orthorhombic Be4H7Cl [Pmn21]; r²SCAN shifted to the HSE06 gap; long-wavelength index of refraction: 1.70; clamped-ion dielectric permittivity ε(∞): 2.87; n(589 nm): 1.72; zero-frequency electronic birefringence Δn(0): 0.023; birefringence at a wavelength of 589 nm: 0.025; Vd: 43
triclinic Ba8Fe8O21 [P1]; r²SCAN+U shifted to the HSE06 gap; long-wavelength index of refraction: 2.35; clamped-ion dielectric permittivity ε(∞): 5.50; n(589 nm): 2.89; zero-frequency electronic birefringence Δn(0): 0.191; birefringence at a wavelength of 589 nm: 0.947; direct-transition absorption onset at α = 1 × 10⁴ cm⁻¹: 1.59 eV
monoclinic Rb2SiTe3 [C2/m]; r²SCAN+rVV10 shifted to the HSE06 gap; long-wavelength index of refraction: 2.23; clamped-ion dielectric permittivity ε(∞): 4.96; n(589 nm): 2.43; zero-frequency electronic birefringence Δn(0): 0.142; birefringence at a wavelength of 589 nm: 0.208; direct-transition absorption onset at α = 1 × 10⁴ cm⁻¹: 2.19 eV
Tl4TmY3S8 [R-3m]; r²SCAN+rVV10 shifted to the HSE06 gap; long-wavelength index of refraction: 2.57; clamped-ion dielectric permittivity ε(∞): 6.59; n(589 nm): 2.74; zero-frequency electronic birefringence Δn(0): 0.089; birefringence at a wavelength of 589 nm: 0.111; direct-transition absorption onset at α = 1 × 10⁴ cm⁻¹: 3.33 eV